Calculated properties

1. Cu5Co3Ru2 in P-6m2, #187: PET-OMat-S (machine-learned potential) formation energy per atom 0.10 eV atom⁻¹
2. GaPdRuZr(100) surface in I-4m2, #119, 6.3 Å film: HSE06 N(E) within ~0.2 eV of EF 0.599 states/eV per atom
3. C15 Co2Nb in Fd-3m, #227, hafnium incorporated on the cobalt sublattice, 1 in 16: vdW-DF-C09 N(E) within ~0.4 eV of EF 1.477 states/eV per atom
4. Au3Ag in Cmmm, neutral Au vacancy (next to 4 Ag and 8 Au), 32-atom cell: WC N(E) within ~0.4 eV of EF 0.270 states/eV per atom
5. FeMnGe in Pmmn, #59, cobalt incorporated on the iron sublattice, 1 in 8: PBEsol substitutional energy 0.12 eV
6. TiTl2Cl2Br4 in C2/m, #12: PBEsol formation energy per atom -1.26 eV atom⁻¹
7. Ir3HfB4 in P6_3/m, #176, neutral hafnium-on-iridium antisite defect, 32-atom cell, from the pure elements: SevenNet-l3i5 (machine-learned potential) ΔEf -0.43 eV
8. SnAg3 in Cmcm, #63: SG4 theoretical energy band gap 0.00 eV; vs lab value: SnAg3 (Pmmn): band gap 0 eV (a metal, no gap)
9. Au4AgCu2Sn5 in P3m1, Ga substituting for Au (site 2 of 4), 1 in 12: HSE06 N(E) within ~0.4 eV of EF 0.331 states/eV per atom
10. AlIn2Sc5N8 in C222, #21, neutral scandium monovacancy (site 1 of 4), 48-atom cell: r²SCAN+rVV10 (remark: doubtful: the moment doesn't fit the electron count, so bands are partly filled on this k-mesh) theoretical largest gap near EF 1.737 eV, theoretical E_gap (HOMO-LUMO) 0.000 eV
11. W3VS5Se3 in P3m1: r²SCAN+D3(BJ) N(E) within ~0.4 eV of EF 0.110 states/eV per atom, spin polarization near EF -38.92 %, maximum local spin moment 0.963 Bohr magnetons
12. FePd3 in R-3m, (11-20) surface, 6.8 Å film: r2SCAN work function 4.50 eV
13. Nb2PdS6 in C2/m, #12: rev-vdW-DF2 formation energy per atom -0.98 eV atom⁻¹
14. CuPd3Fe(001) surface in Cmcm, #63, 7.7 Å film: HSE06 (remark: doubtful: the cells may be in different spin or electronic states, so their differences needn't come from the stated change) magnetic moment per atom 0.83 Bohr magnetons per atom
15. Ir4ZrCaSi4 in P4/mmm, #123, ruthenium incorporated on the iridium sublattice, 1 in 12: HSE06 (remark: doubtful: it includes the strain energy of another functional's geometry) substitutional energy 0.39 eV
16. Cd3Se2Te in Imm2, (010) surface, 13.2 Å film: r2SCAN electron affinity 4.25 eV
17. CoFe3Mn(010) surface in Cmmm, #65, 9.9 Å film: PET-OMat-S (machine-learned potential) specific surface energy 2.32 J/m^2
18. ZnHgMgS3(010) surface in Imm2, #44, 8.0 Å film: HSE06 nearest-neighbor distance averaged over all atoms 2.370 angstrom, z_max − z_min of the slab's atomic positions 6.362 angstrom, minimum nearest-neighbour distance 2.288 angstrom
19. CoPd4Fe3 in I4/mmm, #139: PBEsol volume 13.1 A^3/atom
20. SnCoF6(10-10) surface in R-3, #148, 6.0 Å film: r2SCAN magnetic moment per atom 0.38 Bohr magnetons per atom
21. ZrVSe4 in P2/m: TM theoretical energy band gap 0.00 eV
22. Ga2NiIr4Mg in P4/mmm, #123, neutral iridium-on-nickel antisite defect, 32-atom cell: r2SCAN avg. 1NN radial relaxation around the defect (+ outward, − inward) 0.034 angstrom, maximum host-atom displacement Δr_max 0.034 angstrom
23. Mg3PtPd2Zn3 in P-62m, Sn substituting for Zn, 1 in 9: r2SCAN substitutional energy 0.08 eV
24. Y5AuTe4, (001) film, about 9 Å thick (on the ordered crystal's own axes), with Sc for the outermost Y: PBEsol work function 3.49 eV
25. SnPt5(100) surface in C2/m, #12, 4.2 Å film: HISS theoretical energy band gap 0.00 eV
26. Pd3Cu2 in C2/m: PBEsol volume 13.4 A^3/atom
27. NbRbCsCl4Br2 in I-4m2, #119: PET-OMat-S (machine-learned potential) bulk modulus B 9 GPa
28. CuZn3Ga in Cmcm, (100) surface, 6.4 Å film: LDA (remark: doubtful) N(E) within ~0.2 eV of EF 0.370 states/eV per atom
29. Mo2W2VNbTa2 in Cmcm, #63: r2SCAN N(E) within ~0.4 eV of EF 0.754 states/eV per atom, enthalpy of mixing ΔH_mix from the Cmmm end members TaNbWMo and TaVWMo 12.18 meV per atom
30. PdSr2 in I4/mmm, #139, platinum incorporated on the palladium sublattice, 1 in 9: r2SCAN unit-cell edge length a 3.788 angstrom, unit-cell edge length c 14.44 angstrom, mean distance between the dopant and its 8 nearest neighbours 3.187 angstrom, volumetric strain based on volume per atom -0.347 %
31. Mo2SSe3 in Pmm2, #25, iron incorporated on the molybdenum sublattice (site 3 of 4), 1 in 8: r²SCAN+rVV10 unit-cell edge length a 3.270 angstrom, cell parameter along the b axis 12.87 angstrom, unit-cell edge length c 5.688 angstrom, mean distance between the dopant and its 6 nearest neighbours 2.435 angstrom, volumetric strain based on volume per atom -0.383 %
32. Ba5Sb4 in P21/c, Pb substituting for Sb (7-fold site), 1 in 16: r²SCAN+rVV10 (remark: doubtful: it includes the strain energy of another functional's geometry) substitutional energy 1.94 eV